Simulation summary

Within PBE, MnTe2 (space group Pa-3, #205) ((110) plane strained biaxially by +3%, remaining dimensions unchanged) is found to have a ⟨dNN⟩ of 2.775 Å, a distance from tellurium to the closest atom in its first coordination shell of 2.755 Å and a maximum first-shell bond length around tellurium of 2.818 Å.
wurtzite InSb (shear strain of +1.5% between the [1-100] and [11-20] directions) was studied in LDA, where its ⟨dNN⟩ equals 2.784 Å, its distance from indium to the closest atom in its first coordination shell equals 2.784 Å and its maximum first-shell bond length around indium equals 2.796 Å.
Mn2TaB6 (space group P6/mmm, #191) (at the lattice parameters of TaMo2B6) was studied in PBEsol, where its ⟨dNN⟩ equals 1.975 Å and its mean distance d_avg of the 12 nearest atoms from the Mn site equals 2.359 Å.
Zn2Cd2Se3Te (space group Pmm2, #25) (shear strain of +3.6% between the [001] and [010] directions) was studied in PBE, where its ⟨dNN⟩ equals 2.564 Å, its distance from tellurium to the closest atom in its first coordination shell equals 2.656 Å and its maximum first-shell bond length around tellurium equals 2.816 Å.
Within r²SCAN, Ge3SSeTe (space group P3m1) (on the lattice of Sn3SSeTe) is found to have a ⟨dNN⟩ of 2.755 Å and a mean distance d_avg of the 6 nearest atoms from the Ge site of 3.092 Å.
Within r2SCAN+rVV10, MoW2TaS8 (space group Pmm2, #25) (at the lattice parameters of TaW2MoSe8) is found to have a ⟨dNN⟩ of 2.451 Å and a mean distance d_avg of the 3 nearest atoms from the S site of 2.456 Å.
rutile SnO2 (space group P42/mnm, #136) (+1.5% [100] uniaxial strain, lateral dimensions fixed) was studied in PBEsol, where its ⟨dNN⟩ equals 2.072 Å, its distance from oxygen to the closest atom in its first coordination shell equals 2.072 Å and its maximum first-shell bond length around oxygen equals 2.079 Å.
Within PBEsol, WO3 (space group Pm-3m, #221) (-1.5% [110] uniaxial strain, lateral dimensions fixed) is found to have a ⟨dNN⟩ of 1.890 Å, a distance from tungsten to the closest atom in its first coordination shell of 1.886 Å and a maximum first-shell bond length around tungsten of 1.901 Å.
Within r²SCAN, InSc5Y2N8 (space group Cmmm, #65) (shear strain of +2.25% between the [010] and [001] directions) is found to have a ⟨dNN⟩ of 2.282 Å, a distance from yttrium to the closest atom in its first coordination shell of 2.325 Å and a maximum first-shell bond length around yttrium of 2.355 Å.
Ge9Si (space group I-4m2, #119) (shear strain of +1.2% between the [001] and [100] directions) was studied in PBEsol, where its ⟨dNN⟩ equals 2.434 Å, its distance from germanium to the closest atom in its first coordination shell equals 2.408 Å and its maximum first-shell bond length around germanium equals 2.460 Å.
Within PBE+D3(BJ), MoSSe (space group P63mc) (+1.6% uniaxial strain along [1-100], other dimensions held) is found to have a ⟨dNN⟩ of 2.446 Å, a distance from molybdenum to the closest atom in its first coordination shell of 2.406 Å and a maximum first-shell bond length around molybdenum of 2.537 Å.
Within PBE, a freestanding sheet of MoS3 is found to have a ⟨dNN⟩ of 2.194 Å, a height difference Δz between the highest and lowest atoms of 7.018 Å, a lattice parameter a of 4.434 Å and a d_avg (S site to first-shell neighbours) of 2.272 Å.
Within PBEsol, Al5PAs4 (space group I-4, #82) ((001) plane strained biaxially by -4.5%, remaining dimensions unchanged) is found to have a ⟨dNN⟩ of 2.346 Å, a distance from arsenic to the closest atom in its first coordination shell of 2.383 Å and a maximum first-shell bond length around arsenic of 2.386 Å.
KScZr2O6 (space group Pmm2) (on the lattice of KScTi2O6) was studied in PBE, where its ⟨dNN⟩ equals 2.036 Å and its mean distance d_avg of the 5 nearest atoms from the Zr site equals 1.984 Å.
Al6P5As (space group Cm) (on the lattice of Ga6P5As) was studied in r²SCAN, where its ⟨dNN⟩ equals 2.367 Å and its mean distance d_avg of the 4 nearest atoms from the Al site equals 2.377 Å.
Pb4TeSe3 (space group Pm-3m, #221) (-3.6% [111] uniaxial strain, lateral dimensions fixed) was studied in PBEsol, where its ⟨dNN⟩ equals 3.054 Å, its distance from lead to the closest atom in its first coordination shell equals 3.054 Å and its maximum first-shell bond length around lead equals 3.054 Å.
K4SbTaO6 (space group P3, #143) (-4.5% [0001] uniaxial strain, lateral dimensions fixed) was studied in PBE, where its ⟨dNN⟩ equals 2.187 Å, its distance from potassium to the closest atom in its first coordination shell equals 2.541 Å and its maximum first-shell bond length around potassium equals 3.563 Å.
Within PBEsol, NiCo3Si8 (space group I4/mmm, #139) ((001) plane strained biaxially by +2.25%, remaining dimensions unchanged) is found to have a ⟨dNN⟩ of 2.339 Å, a distance from cobalt to the closest atom in its first coordination shell of 2.336 Å and a maximum first-shell bond length around cobalt of 2.339 Å.
A freestanding sheet of Sb2SeTe2 (under an in-plane biaxial strain of +1.5%) was studied in PBEsol, where its ⟨dNN⟩ equals 2.949 Å, its height difference Δz between the highest and lowest atoms equals 7.114 Å, its distance from selenium to the closest atom in its first coordination shell equals 2.818 Å and its maximum first-shell bond length around selenium equals 2.818 Å.
Within PBE, Bi2Sr2O5 (space group P21/c, #14) (at the lattice parameters of Ba2Bi2O5) is found to have a ⟨dNN⟩ of 2.239 Å and a mean distance d_avg of the 5 nearest atoms from the Sr site of 2.673 Å.
Within PBE, TiHfGe2 (space group Pmma, #51) ((001) plane strained biaxially by +1.5%, remaining dimensions unchanged) is found to have a ⟨dNN⟩ of 2.743 Å, a distance from hafnium to the closest atom in its first coordination shell of 2.743 Å and a maximum first-shell bond length around hafnium of 2.743 Å.
MnF2 (space group P42/mnm, #136) (at the lattice parameters of NiF2) was studied in PBE, where its ⟨dNN⟩ equals 1.990 Å and its mean distance d_avg of the 6 nearest atoms from the Mn site equals 2.030 Å.
SbBP2 (space group P3m1, #156) (at the lattice parameters of AlBP2) was studied in PBEsol, where its ⟨dNN⟩ equals 2.074 Å and its mean distance d_avg of the 4 nearest atoms from the Sb site equals 2.483 Å.
MnW (space group Cmmm, #65) (shear strain of +3.38% between the [100] and [001] directions) was studied in PBE, where its ⟨dNN⟩ equals 2.541 Å, its distance from manganese to the closest atom in its first coordination shell equals 2.541 Å and its maximum first-shell bond length around manganese equals 3.138 Å.
Within PBE, AlIn2P2Sb (space group I-4m2, #119) (at the lattice parameters of In2AlAs2Sb) is found to have a ⟨dNN⟩ of 2.626 Å and a mean distance d_avg of the 4 nearest atoms from the P site of 2.594 Å.
ZrMgN2 (space group R-3m, #166) (at the lattice parameters of CdZrN2) was studied in PBE, where its ⟨dNN⟩ equals 2.327 Å and its mean distance d_avg of the 6 nearest atoms from the Mg site equals 2.433 Å.
Within PBE, Na3In2Cl5 (space group C2/m) (on the lattice of Na3Ag2Cl5) is found to have a ⟨dNN⟩ of 2.708 Å and a mean distance d_avg of the 6 nearest atoms from the In site of 3.026 Å.
MnBeAsCl (space group Cm, #8) (at the lattice parameters of BeMnPCl) was studied in rev-vdW-DF2, where its ⟨dNN⟩ equals 2.321 Å and its mean distance d_avg of the 4 nearest atoms from the As site equals 2.316 Å.
ZrTi5N6 (space group C2/m) (+2% biaxial strain in the (001) plane, other dimensions held) was studied in r²SCAN, where its ⟨dNN⟩ equals 2.132 Å, its distance from nitrogen to the closest atom in its first coordination shell equals 2.101 Å and its maximum first-shell bond length around nitrogen equals 2.235 Å.
Within PBEsol, GeSi3O8 (space group Pmmm) (-1.5% uniaxial strain along [001], other dimensions held) is found to have a ⟨dNN⟩ of 1.783 Å, a distance from germanium to the closest atom in its first coordination shell of 1.840 Å and a maximum first-shell bond length around germanium of 1.860 Å.
Within PBEsol, InAlO3 (space group R32) (on the lattice of GaAlO3) is found to have a ⟨dNN⟩ of 1.874 Å and a mean distance d_avg of the 6 nearest atoms from the In site of 2.079 Å.
VHf3S8 (space group P-3m1, #164) ((0001) plane strained biaxially by +2%, remaining dimensions unchanged) was studied in rVV10, where its ⟨dNN⟩ equals 2.546 Å, its distance from hafnium to the closest atom in its first coordination shell equals 2.571 Å and its maximum first-shell bond length around hafnium equals 2.571 Å.